Simulation summary

We ran HSE on Ac5Bi2O10Cl (C2/m) and found that its calculated bandgap energy is 3.90 eV.
We ran r²SCAN on Cu3Cr4Te8 (Imm2) and found that its calculated bandgap energy is 0.00 eV.
When KBaMnO4 (Pnma) is calculated with HSE, the calculated bandgap energy is 3.50 eV.
When cupric oxide (P42/mmc) is calculated with HSE, the calculated bandgap energy is 2.71 eV.
We ran HSE on CaAl12Si4O27 (P-3) and found that its calculated bandgap energy is 7.51 eV.
When aluminum tantalate (I41md) is calculated with HSE, the calculated bandgap energy is 4.31 eV.
When Rb3LiCd2H8 (P-3m1) is calculated with HSE, the calculated bandgap energy is 4.70 eV.
We ran HSE on BaTbPuO6 (P-31c) (remark: 4f levels left out) and found that its calculated bandgap energy is 3.23 eV.
We ran HSE on C10H16BrN3 (Cc) and found that its calculated bandgap energy is 5.56 eV.
When NaCuMg2F8 (Cmmm) is calculated with HSE, the calculated bandgap energy is 3.38 eV.
We ran HSE on SrEu2AsCl3 (P4/mmm) and found that its calculated bandgap energy is 1.05 eV.
When Sr2SnSe3 (Immm) is calculated with GW (G0W0@r2SCAN), the calculated bandgap energy is 2.21 eV.
We ran HSE on V3Cr3Ga2 (Pmm2) and found that its calculated bandgap energy is 0.00 eV.
When Tl2SrSiO4 (Pmn21) is calculated with HSE, the calculated bandgap energy is 1.70 eV.
When HfPdAs2 (P4/nmm) is calculated with HSE, the calculated bandgap energy is 0.00 eV.
We ran HSE on LiTb2FeO6 (R-3) (remark: 4f levels left out) and found that its calculated bandgap energy is 2.61 eV.